Computed values

Task: estimate the r²SCAN+rVV10 result for Ba₃PdBi intermetallic (P2₁/m).
Answer: free-carrier plasma frequency 0.57 eV, rms Fermi velocity ⟨v_F²⟩^(1/2) 1.65 ×10⁵ m/s, product of resistivity and mean free path 278 ×10⁻¹⁶ Ω m², ωp,min 0.31 eV, highest plasma frequency ωp in any direction 0.77 eV and ρλ product along the best axis 174 ×10⁻¹⁶ Ω m²

Q: What does r2SCAN give for Ca₅Au₂Ga intermetallic (I4/mcm)?
A: The electric field gradient (EFG) Vzz at gold nuclei is -15.5 ×10²¹ V/m², the Au-site field-gradient asymmetry parameter is 0.06, the magnitude of the Au quadrupole coupling constant is 205 MHz and the highest nuclear quadrupole resonance frequency of gold is 103 MHz.

Q: What does r²SCAN+rVV10 give for Cu2WS4 on HfNBr?
A: The interfacial dipole step ΔV is 0.059 eV.

Q: What does r²SCAN with HSE06 band edges give for Mn on the Sn site in ilmenite-type MgSnO₃ (in the growth that favours it most)?
A: The defect formation energy at the valence band maximum (q = +3) is -0.62 eV, the defect formation energy at the valence band maximum (q = +1) is -0.40 eV and the defect formation energy at the valence band maximum (q = 0) is 0.53 eV.

Task: estimate the r²SCAN+rVV10 result for ZnIn2Se2S2 (P1).
Answer: rms displacement u_rms of Zn along [100] at T = 298 K 0.118 Å, r.m.s. amplitude of vibration of zinc parallel to the b axis at 298 K 0.117 Å, root-mean-square displacement of zinc along the c axis at 298 K 0.119 Å, rms displacement u_rms of In along [100] at T = 298 K 0.116 Å, r.m.s. amplitude of vibration of indium parallel to the b axis at 298 K 0.115 Å and root-mean-square displacement of indium along the c axis at 298 K 0.111 Å

Q: What does r²SCAN+rVV10 give for monolayer HfSe₂/Ir (110) (remark: the sheet didn't stay whole)?
A: The ΔE_vac on adding the sheet is -0.045 eV.

Task: estimate the r2SCAN result for TaCoIr₂ intermetallic (P4/mmm).
Answer: electric field gradient (EFG) Vzz at iridium nuclei 13.8 ×10²¹ V/m², Ir-site field-gradient asymmetry parameter 0.16, magnitude of the Ir quadrupole coupling constant 272 MHz and highest nuclear quadrupole resonance frequency of iridium 137 MHz

Task: estimate the HSE06+SOC result for the copper magnesium tin selenide Cu₂MgSnSe₄ (P4̄2m).
Answer: intrinsic Seebeck coefficient at 300 K -388 μV/K, intrinsic Seebeck coefficient at 600 K -205 μV/K and intrinsic Seebeck coefficient at 900 K -144 μV/K